Relaxed structures from a DFT study of the reaction O-Ti(OiPr)3* → O-TiH(OiPr)2* + Me2C=O (β-hydride elimination; following O-H* + Ti(OiPr)4 → O-Ti(OiPr)3* + iPrOH; the grafted Ti is bonded to one O and one OH of the surface) on hydroxylated anatase TiO2(001), with 4.7 terminal OH per nm²

They can include metastable forms and reference structures, such as a clean host or a free molecule. Learned potentials proposed many of the starting structures, and made any amorphous part.

A slab (C6H26O80Ti37), relaxed in r2SCAN+rVV10 with the first 63 atoms held:
149
Lattice="11.3252 0 0 0 11.3252 0 0 0 30" pbc="T T F"
H 8.209 0.358 6
H 1.219 0.565 6.51
H 5.074 3.08 6.616
O 7.602 0.597 6.709
H 11.316 2.146 6.725
O 0.296 0.587 6.818
O 3.492 0.589 6.821
H 3.692 1.567 6.768
H 7.426 2.144 6.76
O 11.254 3.138 6.788
O 4.137 3.077 6.883
O 7.269 3.125 6.881
O 0.017 5.879 7.621
O 3.733 5.895 7.627
O 7.56 5.909 7.598
O 11.28 9.149 7.622
O 3.805 9.166 7.598
O 7.571 9.197 7.658
Ti 11.31 4.165 8.206
Ti 3.755 10.856 8.22
Ti 7.536 10.867 8.233
Ti 3.772 4.221 8.28
Ti 7.527 4.213 8.252
Ti 11.322 10.812 8.269
Ti -0.001 7.499 8.414
Ti 3.772 7.538 8.405
Ti 7.549 7.511 8.417
O 9.453 11.131 8.65
O 5.666 11.151 8.643
O 1.91 3.917 8.657
O 9.411 4.004 8.693
O 5.644 4.198 8.778
O 5.663 7.532 8.775
O 9.434 7.519 8.785
O 1.884 7.566 8.78
O 1.871 10.9 8.752
O 3.765 3.738 10.233
O 7.541 3.722 10.218
O 11.323 3.737 10.187
O 7.551 11.246 10.197
O 11.315 11.25 10.237
O 3.781 11.277 10.204
O 3.774 7.502 10.328
O 7.546 7.479 10.333
O 11.324 7.494 10.337
Ti 1.874 3.714 10.639
Ti 9.431 3.734 10.633
Ti 5.655 11.305 10.639
Ti 9.438 11.298 10.65
Ti 5.659 3.75 10.664
Ti 1.887 7.501 10.727
Ti 5.658 7.518 10.728
Ti 9.437 7.51 10.728
Ti 1.89 11.271 10.658
O 1.876 1.839 11.058
O 5.665 1.846 11.06
O 9.434 1.844 11.06
O 1.883 5.615 11.093
O 5.657 5.632 11.125
O 9.435 5.617 11.103
O 1.894 9.389 11.119
O 5.66 9.404 11.093
O 9.427 9.398 11.096
O 5.644 11.285 12.6
O 9.445 11.296 12.641
O 1.865 3.724 12.678
O 5.663 3.721 12.694
O 9.432 3.725 12.679
O 1.862 7.508 12.675
O 5.655 7.52 12.699
O 9.451 7.511 12.68
O 1.896 11.292 12.654
Ti 1.889 9.419 13.041
Ti 5.656 9.408 13.03
Ti 9.442 9.415 13.03
Ti 5.654 1.825 13.075
Ti 1.885 1.866 13.109
Ti 9.452 1.867 13.095
Ti 1.867 5.622 13.127
Ti 5.649 5.586 13.115
Ti 9.434 5.606 13.118
O 0.002 9.406 13.433
O 3.775 9.405 13.437
O 7.552 9.427 13.422
O 7.557 1.82 13.506
O 11.32 1.81 13.55
O 3.772 1.853 13.531
O 3.763 5.614 13.539
O 7.529 5.626 13.543
O 11.31 5.562 13.619
O 5.674 1.381 14.959
O 9.402 5.935 15.023
O 1.893 6.051 15.024
O 1.89 9.394 14.994
O 9.44 9.36 14.981
O 5.666 9.479 14.98
O 1.898 1.638 15.076
O 9.418 1.706 15.094
O 5.64 5.797 15.1
Ti 0.006 9.359 15.349
Ti 7.553 9.422 15.338
Ti 3.778 9.42 15.363
Ti 0.007 1.404 15.534
Ti 3.794 1.389 15.498
Ti 7.548 1.394 15.45
Ti 3.746 6.107 15.5
Ti 7.513 6.095 15.508
Ti 11.275 5.995 15.598
O 0.036 7.714 16.141
O 7.502 7.78 16.12
O 11.305 11.027 16.103
O 7.62 11.062 16.138
O 3.824 7.784 16.153
O 3.738 11.043 16.179
H 0.848 4.64 16.33
O 7.15 2.581 16.817
O 4.125 2.485 16.868
H 3.962 3.479 16.876
O 3.616 4.971 16.911
O 0.018 2.415 17.001
H 6.194 2.572 17.025
H 7.552 4.112 16.99
O 7.719 5.097 17.003
O 10.365 5.4 17.31
H 9.374 5.391 17.359
H 2.857 4.892 17.548
Ti 0.074 3.947 17.984
H 8.815 1.51 18.564
O 1.722 4.385 18.68
H 3.071 2.151 19.213
H 10.25 0.863 19.378
O 10.443 3.491 19.405
H 7.769 3.679 19.378
H 4.331 4.378 19.42
C 9.304 1.384 19.531
H 1.45 2.007 19.922
C 2.421 2.496 20.019
C 2.273 4.005 19.957
H 3.475 5.801 20.038
C 3.596 4.723 20.15
H 8.662 0.765 20.162
C 9.528 2.736 20.184
C 8.244 3.53 20.349
H 1.559 4.34 20.72
H 8.447 4.506 20.791
H 2.857 2.198 20.975
H 7.549 2.99 20.995
H 10.002 2.599 21.165
H 3.983 4.52 21.15

A slab (C6H26O80Ti37), relaxed in r2SCAN+rVV10 with the first 63 atoms held:
149
Lattice="11.3252 0 0 0 11.3252 0 0 0 30" pbc="T T F"
H 8.209 0.358 6
H 1.219 0.565 6.51
H 5.074 3.08 6.616
O 7.602 0.597 6.709
H 11.316 2.146 6.725
O 0.296 0.587 6.818
O 3.492 0.589 6.821
H 3.692 1.567 6.768
H 7.426 2.144 6.76
O 11.254 3.138 6.788
O 4.137 3.077 6.883
O 7.269 3.125 6.881
O 0.017 5.879 7.621
O 3.733 5.895 7.627
O 7.56 5.909 7.598
O 11.28 9.149 7.622
O 3.805 9.166 7.598
O 7.571 9.197 7.658
Ti 11.31 4.165 8.206
Ti 3.755 10.856 8.22
Ti 7.536 10.867 8.233
Ti 3.772 4.221 8.28
Ti 7.527 4.213 8.252
Ti 11.322 10.812 8.269
Ti -0.001 7.499 8.414
Ti 3.772 7.538 8.405
Ti 7.549 7.511 8.417
O 9.453 11.131 8.65
O 5.666 11.151 8.643
O 1.91 3.917 8.657
O 9.411 4.004 8.693
O 5.644 4.198 8.778
O 5.663 7.532 8.775
O 9.434 7.519 8.785
O 1.884 7.566 8.78
O 1.871 10.9 8.752
O 3.765 3.738 10.233
O 7.541 3.722 10.218
O 11.323 3.737 10.187
O 7.551 11.246 10.197
O 11.315 11.25 10.237
O 3.781 11.277 10.204
O 3.774 7.502 10.328
O 7.546 7.479 10.333
O 11.324 7.494 10.337
Ti 1.874 3.714 10.639
Ti 9.431 3.734 10.633
Ti 5.655 11.305 10.639
Ti 9.438 11.298 10.65
Ti 5.659 3.75 10.664
Ti 1.887 7.501 10.727
Ti 5.658 7.518 10.728
Ti 9.437 7.51 10.728
Ti 1.89 11.271 10.658
O 1.876 1.839 11.058
O 5.665 1.846 11.06
O 9.434 1.844 11.06
O 1.883 5.615 11.093
O 5.657 5.632 11.125
O 9.435 5.617 11.103
O 1.894 9.389 11.119
O 5.66 9.404 11.093
O 9.427 9.398 11.096
O 5.65 11.286 12.601
O 9.448 11.295 12.639
O 1.869 3.725 12.677
O 5.664 3.722 12.693
O 9.437 3.725 12.679
O 1.871 7.507 12.676
O 5.657 7.519 12.699
O 9.451 7.511 12.679
O 1.899 11.293 12.653
Ti 1.894 9.419 13.04
Ti 5.661 9.409 13.029
Ti 9.448 9.415 13.029
Ti 5.657 1.825 13.076
Ti 1.886 1.866 13.11
Ti 9.454 1.866 13.096
Ti 1.871 5.622 13.127
Ti 5.651 5.586 13.116
Ti 9.435 5.605 13.116
O 0.006 9.403 13.43
O 3.779 9.409 13.436
O 7.555 9.426 13.421
O 7.56 1.821 13.506
O 11.323 1.811 13.548
O 3.775 1.851 13.532
O 3.766 5.613 13.544
O 7.53 5.626 13.544
O 11.313 5.569 13.611
O 5.679 1.389 14.962
O 9.406 5.926 15.023
O 1.895 6.044 15.028
O 1.895 9.397 14.992
O 9.444 9.362 14.979
O 5.67 9.475 14.979
O 1.899 1.646 15.079
O 9.421 1.702 15.09
O 5.642 5.79 15.104
Ti 0.009 9.359 15.347
Ti 7.556 9.419 15.336
Ti 3.781 9.422 15.361
Ti 0.011 1.402 15.536
Ti 3.797 1.393 15.499
Ti 7.553 1.393 15.453
Ti 3.748 6.105 15.505
Ti 7.516 6.09 15.511
Ti 11.276 5.996 15.59
O 0.045 7.718 16.134
O 3.826 7.783 16.148
O 7.507 7.776 16.118
O 11.311 11.026 16.104
O 7.621 11.059 16.136
O 3.743 11.045 16.176
H 0.818 4.601 16.29
O 7.17 2.576 16.827
O 4.125 2.489 16.868
H 3.961 3.482 16.886
O 3.615 4.976 16.927
O 0.003 2.402 17.009
H 6.216 2.573 17.042
H 7.568 4.112 17.001
O 7.726 5.098 17.008
O 10.386 5.437 17.318
H 9.398 5.434 17.375
H 2.853 4.904 17.557
Ti 0.064 3.948 17.974
O 1.688 4.378 18.708
H 8.915 2.093 18.808
H 3.18 2.221 19.221
O 10.329 3.469 19.32
H 7.806 4.22 19.478
H 4.277 4.513 19.493
C 9.246 2.627 19.707
H 1.543 1.959 19.85
C 2.477 2.501 20.008
C 2.24 4 19.986
H 3.322 5.864 20.126
C 8.109 3.487 20.226
C 3.511 4.794 20.218
H 10.552 1.02 20.312
H 7.248 2.861 20.465
C 9.751 1.629 20.732
H 1.494 4.269 20.744
H 8.941 0.965 21.039
H 2.887 2.197 20.974
H 8.418 4.017 21.13
H 3.895 4.595 21.22
H 10.128 2.151 21.614

A slab (C6H26O80Ti37), relaxed in r2SCAN+rVV10 with the first 63 atoms held:
149
Lattice="11.3252 0 0 0 11.3252 0 0 0 30" pbc="T T F"
H 8.209 0.358 6
H 1.219 0.565 6.51
H 5.074 3.08 6.616
O 7.602 0.597 6.709
H 11.316 2.146 6.725
O 0.296 0.587 6.818
O 3.492 0.589 6.821
H 3.692 1.567 6.768
H 7.426 2.144 6.76
O 11.254 3.138 6.788
O 4.137 3.077 6.883
O 7.269 3.125 6.881
O 0.017 5.879 7.621
O 3.733 5.895 7.627
O 7.56 5.909 7.598
O 11.28 9.149 7.622
O 3.805 9.166 7.598
O 7.571 9.197 7.658
Ti 11.31 4.165 8.206
Ti 3.755 10.856 8.22
Ti 7.536 10.867 8.233
Ti 3.772 4.221 8.28
Ti 7.527 4.213 8.252
Ti 11.322 10.812 8.269
Ti -0.001 7.499 8.414
Ti 3.772 7.538 8.405
Ti 7.549 7.511 8.417
O 9.453 11.131 8.65
O 5.666 11.151 8.643
O 1.91 3.917 8.657
O 9.411 4.004 8.693
O 5.644 4.198 8.778
O 5.663 7.532 8.775
O 9.434 7.519 8.785
O 1.884 7.566 8.78
O 1.871 10.9 8.752
O 3.765 3.738 10.233
O 7.541 3.722 10.218
O 11.323 3.737 10.187
O 7.551 11.246 10.197
O 11.315 11.25 10.237
O 3.781 11.277 10.204
O 3.774 7.502 10.328
O 7.546 7.479 10.333
O 11.324 7.494 10.337
Ti 1.874 3.714 10.639
Ti 9.431 3.734 10.633
Ti 5.655 11.305 10.639
Ti 9.438 11.298 10.65
Ti 5.659 3.75 10.664
Ti 1.887 7.501 10.727
Ti 5.658 7.518 10.728
Ti 9.437 7.51 10.728
Ti 1.89 11.271 10.658
O 1.876 1.839 11.058
O 5.665 1.846 11.06
O 9.434 1.844 11.06
O 1.883 5.615 11.093
O 5.657 5.632 11.125
O 9.435 5.617 11.103
O 1.894 9.389 11.119
O 5.66 9.404 11.093
O 9.427 9.398 11.096
O 5.647 11.287 12.603
O 9.448 11.295 12.64
O 1.867 3.725 12.678
O 5.663 3.722 12.693
O 9.435 3.725 12.678
O 1.871 7.506 12.676
O 5.657 7.519 12.698
O 9.445 7.511 12.678
O 1.896 11.293 12.654
Ti 1.893 9.419 13.04
Ti 5.659 9.409 13.029
Ti 9.447 9.415 13.029
Ti 5.652 1.826 13.079
Ti 1.881 1.865 13.111
Ti 9.452 1.866 13.097
Ti 1.871 5.621 13.126
Ti 5.65 5.585 13.114
Ti 9.431 5.604 13.112
O 0.005 9.398 13.428
O 3.778 9.408 13.435
O 7.554 9.427 13.42
O 7.561 1.818 13.508
O 11.322 1.81 13.549
O 3.773 1.85 13.534
O 3.765 5.614 13.541
O 7.528 5.625 13.543
O 11.31 5.574 13.607
O 5.679 1.403 14.969
O 9.403 5.929 15.02
O 1.893 6.037 15.031
O 1.894 9.398 14.991
O 9.442 9.36 14.978
O 5.669 9.473 14.979
O 1.897 1.643 15.079
O 9.423 1.708 15.095
O 5.641 5.794 15.102
Ti 0.008 9.355 15.345
Ti 7.555 9.419 15.334
Ti 3.78 9.421 15.361
Ti 0.011 1.401 15.542
Ti 3.795 1.393 15.506
Ti 7.554 1.396 15.456
Ti 3.746 6.106 15.502
Ti 7.512 6.091 15.51
Ti 11.269 5.993 15.58
O 0.046 7.715 16.133
O 7.505 7.776 16.118
O 11.308 11.024 16.1
O 7.62 11.06 16.133
H 0.776 4.555 16.239
O 3.822 7.783 16.152
O 3.745 11.043 16.176
O 7.182 2.572 16.84
O 4.105 2.478 16.882
H 3.961 3.473 16.904
O 3.627 4.98 16.927
O 0.015 2.382 17.029
H 7.57 4.11 16.999
O 7.725 5.097 17.005
H 6.232 2.561 17.07
O 10.382 5.437 17.316
H 9.394 5.431 17.375
H 2.841 4.907 17.531
Ti 0.068 3.95 17.96
O 1.678 4.46 18.661
H 9.066 1.981 18.836
O 10.352 3.486 19.327
H 7.773 4.028 19.431
H 4.249 4.234 19.459
H 3.1 6.507 19.579
C 9.336 2.568 19.724
H 3.326 2.769 19.824
C 2.193 4.6 19.997
C 3.483 3.809 20.111
C 8.123 3.343 20.203
H 1.436 6.614 20.18
C 2.381 6.079 20.281
H 10.782 1.119 20.4
H 7.313 2.654 20.448
H 1.441 4.183 20.678
C 9.908 1.646 20.785
H 9.163 0.908 21.083
H 3.849 3.84 21.139
H 8.372 3.921 21.096
H 2.759 6.226 21.294
H 10.202 2.221 21.666

A slab (C6H26O80Ti37), relaxed in r2SCAN+rVV10 with the first 63 atoms held:
149
Lattice="11.3252 0 0 0 11.3252 0 0 0 30" pbc="T T F"
H 8.209 0.358 6
H 1.219 0.565 6.51
H 5.074 3.08 6.616
O 7.602 0.597 6.709
H 11.316 2.146 6.725
O 0.296 0.587 6.818
O 3.492 0.589 6.821
H 3.692 1.567 6.768
H 7.426 2.144 6.76
O 11.254 3.138 6.788
O 4.137 3.077 6.883
O 7.269 3.125 6.881
O 0.017 5.879 7.621
O 3.733 5.895 7.627
O 7.56 5.909 7.598
O 11.28 9.149 7.622
O 3.805 9.166 7.598
O 7.571 9.197 7.658
Ti 11.31 4.165 8.206
Ti 3.755 10.856 8.22
Ti 7.536 10.867 8.233
Ti 3.772 4.221 8.28
Ti 7.527 4.213 8.252
Ti 11.322 10.812 8.269
Ti -0.001 7.499 8.414
Ti 3.772 7.538 8.405
Ti 7.549 7.511 8.417
O 9.453 11.131 8.65
O 5.666 11.151 8.643
O 1.91 3.917 8.657
O 9.411 4.004 8.693
O 5.644 4.198 8.778
O 5.663 7.532 8.775
O 9.434 7.519 8.785
O 1.884 7.566 8.78
O 1.871 10.9 8.752
O 3.765 3.738 10.233
O 7.541 3.722 10.218
O 11.323 3.737 10.187
O 7.551 11.246 10.197
O 11.315 11.25 10.237
O 3.781 11.277 10.204
O 3.774 7.502 10.328
O 7.546 7.479 10.333
O 11.324 7.494 10.337
Ti 1.874 3.714 10.639
Ti 9.431 3.734 10.633
Ti 5.655 11.305 10.639
Ti 9.438 11.298 10.65
Ti 5.659 3.75 10.664
Ti 1.887 7.501 10.727
Ti 5.658 7.518 10.728
Ti 9.437 7.51 10.728
Ti 1.89 11.271 10.658
O 1.876 1.839 11.058
O 5.665 1.846 11.06
O 9.434 1.844 11.06
O 1.883 5.615 11.093
O 5.657 5.632 11.125
O 9.435 5.617 11.103
O 1.894 9.389 11.119
O 5.66 9.404 11.093
O 9.427 9.398 11.096
O 1.89 11.29 12.646
O 5.655 11.284 12.604
O 9.436 11.3 12.64
O 1.879 3.723 12.671
O 5.655 3.729 12.693
O 9.435 3.733 12.682
O 1.888 7.499 12.697
O 5.655 7.514 12.7
O 9.421 7.521 12.665
Ti 1.884 9.405 13.041
Ti 5.657 9.411 13.032
Ti 9.431 9.421 13.029
Ti 1.879 1.839 13.111
Ti 5.658 1.829 13.078
Ti 9.45 1.87 13.104
Ti 1.88 5.583 13.11
Ti 5.652 5.59 13.128
Ti 9.423 5.616 13.095
O 3.773 9.427 13.432
O 7.544 9.424 13.43
O 11.32 9.424 13.424
O 7.557 1.831 13.511
O 11.321 1.843 13.543
O 3.778 1.853 13.522
O 11.322 5.638 13.524
O 3.761 5.631 13.572
O 7.532 5.613 13.557
O 5.677 1.387 14.963
O 1.905 1.578 15.05
O 9.44 6.052 14.984
O 1.883 9.419 14.985
O 5.658 9.412 14.984
O 9.433 9.361 14.978
O 9.414 1.683 15.093
O 1.848 5.764 15.116
O 5.654 5.762 15.132
Ti 11.319 9.418 15.346
Ti 3.77 9.397 15.353
Ti 7.546 9.384 15.352
Ti 3.796 1.369 15.485
Ti 7.55 1.37 15.462
Ti 3.773 6.034 15.543
Ti 7.56 6.064 15.526
Ti 11.312 6.1 15.48
Ti 0.009 1.424 15.553
O 3.748 7.727 16.108
O 0.047 7.762 16.122
O 7.596 11.031 16.134
O 11.292 11.036 16.149
O 7.505 7.754 16.153
O 3.761 11.013 16.168
O 4.059 2.466 16.853
O 7.17 2.519 16.861
H 3.924 3.464 16.94
O 7.896 4.986 16.908
O 10.853 5.015 16.921
O 0.1 2.445 16.953
H 7.651 4.018 16.97
O 3.668 4.965 17.014
H 6.223 2.531 17.093
H 9.882 4.963 17.064
H 2.829 4.982 17.583
H 2.591 0.513 18.327
H 1.641 4.919 18.271
Ti 0.394 3.663 18.353
H 1.065 0.044 19.093
H 8.675 1.955 19.071
C 2.09 0.365 19.284
O 10.27 4.047 19.327
H 4.008 2.346 19.364
O 1.348 2.629 19.412
H 2.61 10.898 19.827
H 10.096 1.437 20.002
C 9.175 2.025 20.039
C 2.11 1.653 20.089
C 3.513 2.182 20.323
C 9.495 3.473 20.371
H 8.562 4.051 20.4
H 8.52 1.594 20.799
H 4.095 1.46 20.899
H 3.482 3.124 20.871
H 1.617 1.487 21.058
H 11.161 3.064 21.67
C 10.225 3.626 21.693
H 10.455 4.675 21.884
H 9.612 3.249 22.513

A slab (C6H26O80Ti37), relaxed in r2SCAN+rVV10 with the first 63 atoms held:
149
Lattice="11.3252 0 0 0 11.3252 0 0 0 30" pbc="T T F"
H 8.209 0.358 6
H 1.219 0.565 6.51
H 5.074 3.08 6.616
O 7.602 0.597 6.709
H 11.316 2.146 6.725
O 0.296 0.587 6.818
O 3.492 0.589 6.821
H 3.692 1.567 6.768
H 7.426 2.144 6.76
O 11.254 3.138 6.788
O 4.137 3.077 6.883
O 7.269 3.125 6.881
O 0.017 5.879 7.621
O 3.733 5.895 7.627
O 7.56 5.909 7.598
O 11.28 9.149 7.622
O 3.805 9.166 7.598
O 7.571 9.197 7.658
Ti 11.31 4.165 8.206
Ti 3.755 10.856 8.22
Ti 7.536 10.867 8.233
Ti 3.772 4.221 8.28
Ti 7.527 4.213 8.252
Ti 11.322 10.812 8.269
Ti -0.001 7.499 8.414
Ti 3.772 7.538 8.405
Ti 7.549 7.511 8.417
O 9.453 11.131 8.65
O 5.666 11.151 8.643
O 1.91 3.917 8.657
O 9.411 4.004 8.693
O 5.644 4.198 8.778
O 5.663 7.532 8.775
O 9.434 7.519 8.785
O 1.884 7.566 8.78
O 1.871 10.9 8.752
O 3.765 3.738 10.233
O 7.541 3.722 10.218
O 11.323 3.737 10.187
O 7.551 11.246 10.197
O 11.315 11.25 10.237
O 3.781 11.277 10.204
O 3.774 7.502 10.328
O 7.546 7.479 10.333
O 11.324 7.494 10.337
Ti 1.874 3.714 10.639
Ti 9.431 3.734 10.633
Ti 5.655 11.305 10.639
Ti 9.438 11.298 10.65
Ti 5.659 3.75 10.664
Ti 1.887 7.501 10.727
Ti 5.658 7.518 10.728
Ti 9.437 7.51 10.728
Ti 1.89 11.271 10.658
O 1.876 1.839 11.058
O 5.665 1.846 11.06
O 9.434 1.844 11.06
O 1.883 5.615 11.093
O 5.657 5.632 11.125
O 9.435 5.617 11.103
O 1.894 9.389 11.119
O 5.66 9.404 11.093
O 9.427 9.398 11.096
O 1.904 11.288 12.638
O 5.653 11.284 12.604
O 9.426 11.302 12.637
O 1.878 3.724 12.671
O 5.656 3.732 12.693
O 9.437 3.734 12.68
O 1.881 7.499 12.701
O 5.65 7.515 12.697
O 9.433 7.522 12.67
Ti 1.886 9.403 13.043
Ti 5.655 9.41 13.033
Ti 9.43 9.422 13.03
Ti 1.898 1.835 13.102
Ti 5.66 1.832 13.075
Ti 9.442 1.869 13.099
Ti 1.872 5.581 13.119
Ti 5.654 5.593 13.129
Ti 9.426 5.613 13.096
O 3.772 9.425 13.439
O 7.542 9.421 13.43
O 11.32 9.457 13.424
O -0.001 1.849 13.529
O 7.553 1.84 13.508
O 3.785 1.863 13.52
O 11.321 5.636 13.538
O 3.754 5.628 13.577
O 7.536 5.619 13.552
O 5.678 1.376 14.961
O 1.916 1.516 15.022
O 9.441 6.011 14.997
O 1.882 9.422 14.989
O 5.657 9.393 14.987
O 9.433 9.375 14.976
O 9.412 1.671 15.079
O 1.836 5.749 15.142
O 5.66 5.785 15.116
Ti 11.317 9.455 15.344
Ti 3.77 9.383 15.363
Ti 7.545 9.382 15.353
Ti 3.801 1.343 15.488
Ti 7.548 1.367 15.462
Ti 0.016 1.455 15.503
Ti 3.773 6.025 15.543
Ti 7.557 6.062 15.529
Ti 11.297 6.102 15.506
O 3.734 7.715 16.13
O 0.036 7.778 16.097
O 7.588 11.027 16.133
O 7.525 7.752 16.155
O 3.769 10.989 16.188
O 11.289 11.069 16.154
O 0.167 2.643 16.764
O 4.023 2.435 16.856
O 7.187 2.519 16.854
H 3.945 3.442 16.929
O 7.877 4.994 16.923
H 7.644 4.023 16.983
O 3.752 4.939 16.987
H 6.259 2.501 17.147
H 9.858 5.001 17.123
O 10.828 5.133 17.051
H 2.997 5.007 17.677
H 1.55 7.06 17.929
H 1.794 0.739 17.953
Ti 0.565 3.713 18.271
O 1.773 5.116 18.572
C 1.663 6.521 18.879
H 3.817 6.777 18.917
H 10.892 0.495 19.003
C 1.668 0.992 19.015
O 1.416 2.387 19.081
H 10.854 6.488 19.245
H 3.781 1.251 19.329
H 10.511 3.761 19.267
H 0.632 10.486 19.471
C 0.468 0.237 19.561
C 2.95 6.964 19.551
C 0.449 6.781 19.75
H 3.186 10.945 19.672
C 2.955 0.683 19.755
H 2.906 8.036 19.758
H 0.385 7.844 19.991
H 3.084 6.433 20.495
H 0.313 0.482 20.613
H 0.531 6.222 20.684
H 2.855 0.938 20.812

A slab (C6H26O80Ti37), relaxed in r2SCAN+rVV10 with the first 63 atoms held:
149
Lattice="11.3252 0 0 0 11.3252 0 0 0 30" pbc="T T F"
H 8.209 0.358 6
H 1.219 0.565 6.51
H 5.074 3.08 6.616
O 7.602 0.597 6.709
H 11.316 2.146 6.725
O 0.296 0.587 6.818
O 3.492 0.589 6.821
H 3.692 1.567 6.768
H 7.426 2.144 6.76
O 11.254 3.138 6.788
O 4.137 3.077 6.883
O 7.269 3.125 6.881
O 0.017 5.879 7.621
O 3.733 5.895 7.627
O 7.56 5.909 7.598
O 11.28 9.149 7.622
O 3.805 9.166 7.598
O 7.571 9.197 7.658
Ti 11.31 4.165 8.206
Ti 3.755 10.856 8.22
Ti 7.536 10.867 8.233
Ti 3.772 4.221 8.28
Ti 7.527 4.213 8.252
Ti 11.322 10.812 8.269
Ti -0.001 7.499 8.414
Ti 3.772 7.538 8.405
Ti 7.549 7.511 8.417
O 9.453 11.131 8.65
O 5.666 11.151 8.643
O 1.91 3.917 8.657
O 9.411 4.004 8.693
O 5.644 4.198 8.778
O 5.663 7.532 8.775
O 9.434 7.519 8.785
O 1.884 7.566 8.78
O 1.871 10.9 8.752
O 3.765 3.738 10.233
O 7.541 3.722 10.218
O 11.323 3.737 10.187
O 7.551 11.246 10.197
O 11.315 11.25 10.237
O 3.781 11.277 10.204
O 3.774 7.502 10.328
O 7.546 7.479 10.333
O 11.324 7.494 10.337
Ti 1.874 3.714 10.639
Ti 9.431 3.734 10.633
Ti 5.655 11.305 10.639
Ti 9.438 11.298 10.65
Ti 5.659 3.75 10.664
Ti 1.887 7.501 10.727
Ti 5.658 7.518 10.728
Ti 9.437 7.51 10.728
Ti 1.89 11.271 10.658
O 1.876 1.839 11.058
O 5.665 1.846 11.06
O 9.434 1.844 11.06
O 1.883 5.615 11.093
O 5.657 5.632 11.125
O 9.435 5.617 11.103
O 1.894 9.389 11.119
O 5.66 9.404 11.093
O 9.427 9.398 11.096
O 1.905 11.288 12.638
O 5.654 11.284 12.604
O 9.427 11.301 12.638
O 1.879 3.724 12.671
O 5.657 3.732 12.693
O 9.437 3.734 12.68
O 1.881 7.499 12.701
O 5.65 7.515 12.696
O 9.434 7.522 12.669
Ti 1.886 9.403 13.043
Ti 5.655 9.41 13.033
Ti 9.431 9.422 13.03
Ti 1.899 1.835 13.102
Ti 5.661 1.831 13.076
Ti 9.443 1.869 13.1
Ti 1.872 5.581 13.118
Ti 5.654 5.593 13.128
Ti 9.426 5.613 13.095
O 3.772 9.424 13.44
O 7.543 9.42 13.43
O 11.321 9.456 13.425
O -0.001 1.849 13.53
O 7.555 1.84 13.509
O 3.786 1.863 13.521
O 11.321 5.635 13.538
O 3.754 5.628 13.576
O 7.536 5.618 13.55
O 5.679 1.377 14.963
O 1.917 1.514 15.022
O 9.44 6.016 14.994
O 1.882 9.422 14.99
O 5.657 9.393 14.987
O 9.434 9.375 14.977
O 9.413 1.672 15.082
O 1.837 5.751 15.141
O 5.66 5.785 15.115
Ti 11.317 9.453 15.345
Ti 3.77 9.382 15.364
Ti 7.545 9.382 15.353
Ti 3.801 1.342 15.489
Ti 7.549 1.367 15.464
Ti 0.017 1.453 15.505
Ti 3.773 6.025 15.541
Ti 7.556 6.062 15.527
Ti 11.296 6.102 15.504
O 3.734 7.715 16.131
O 0.035 7.776 16.099
O 7.588 11.027 16.135
O 7.524 7.752 16.155
O 3.77 10.989 16.189
O 11.29 11.068 16.155
O 0.175 2.639 16.769
O 4.022 2.436 16.856
O 7.187 2.517 16.858
H 3.944 3.444 16.926
O 7.879 4.992 16.918
H 7.645 4.021 16.981
O 3.751 4.938 16.984
O 10.82 5.125 17.042
H 6.258 2.503 17.146
H 9.849 4.997 17.115
H 2.991 5.008 17.67
H 1.562 7.071 17.934
H 1.796 0.753 17.966
Ti 0.557 3.715 18.271
O 1.769 5.119 18.556
C 1.665 6.521 18.878
H 3.819 6.768 18.934
H 10.911 0.467 19.039
C 1.677 1.004 19.029
O 1.402 2.394 19.096
H 10.852 6.499 19.224
H 3.785 1.312 19.326
H 10.5 3.767 19.263
H 0.682 10.48 19.499
C 0.498 0.228 19.588
C 2.949 6.948 19.566
C 0.444 6.779 19.741
H 3.236 10.987 19.657
C 2.978 0.719 19.754
H 2.908 8.015 19.792
H 0.385 7.839 19.995
H 3.075 6.399 20.501
H 0.348 0.472 20.641
H 0.514 6.206 20.669
H 2.882 0.959 20.815
